crystal	symmetry	system	functional	substitution energy [eV]
orthorhombic ZnSr2O3	Pnma	bromine dopant on an oxygen site (site 1 of 3), 1 in every 24 substituted	DFT-r2SCAN	4.41